First-principles data

Task: estimate the r²SCAN on HSE06 geometries result for a substitutional C atom paired with interstitial Cr in diamond cubic Si (charge 0, spin 2, about Cs symmetry, nucleus: Si with 3 Si at 2.31 to 2.36 Å and 1 Cr at 2.39 Å, 2.39 Å from the atom with the most spin).
Answer: net spin on the atom (in its Voronoi cell) -0.084 electrons

Q: What does PBEsol on HSE06 geometries give for a Si vacancy paired with interstitial F in 4H-SiC (4H polytype, charge -2, spin 1/2, on the quasi-cubic site of Si, about Cs symmetry, nucleus: Si with 4 C at 1.86 to 1.89 Å, 4.55 Å from the atom with the most spin, mean of 2 alike)?
A: The net spin on the atom (in its Voronoi cell) is 0.007 electrons.

Q: What does r²SCAN on HSE06 geometries give for Mo substituting for Hf in baddeleyite-type HfO₂ (charge -1, spin 3/2, about C1 symmetry, nucleus: Hf with 7 O at 2.05 to 2.24 Å, 3.16 Å from the atom with the most spin)?
A: The net spin on the atom (in its Voronoi cell) is 0.004 electrons.

Q: What does hybrid DFT (HSE06) give for P substituting for Si in sinoite (Si₂N₂O) (charge -2, spin 1/2, about C1 symmetry, nucleus: Si with 1 O at 1.62 Å and 3 N at 1.71 to 1.72 Å, 2.73 Å from the atom with the most spin) (remark: this charge is never the stable one)?
A: The net spin on the atom (in its Voronoi cell) is 0.009 electrons, the net s spin on the atom (in its PAW sphere) is 0.002 electrons, the net p spin on the atom (in its PAW sphere) is 0.003 electrons and the net d spin on the atom (in its PAW sphere) is 0.001 electrons.

Task: estimate the PBEsol on HSE06 geometries result for B substituting for Si paired with C substituting for Si in alpha-quartz SiO₂ (charge 0, spin 1/2, about C1 symmetry, nucleus: Si with 4 O at 1.60 to 1.66 Å, 1.66 Å from the atom with the most spin).
Answer: net spin on the atom (in its Voronoi cell) -0.002 electrons

Q: What does r²SCAN on HSE06 geometries give for As on N's site in beta-Si3N4 (P63/m) (charge -3, spin 1/2, on the N site with 3 Si at a mean 1.74 Å, about C1 symmetry, nucleus: Si with 3 N at 1.86 to 1.88 Å, 2.67 Å from the atom with the most spin) (remark: this charge is never the stable one)?
A: The net spin on the atom (in its Voronoi cell) is 0.114 electrons.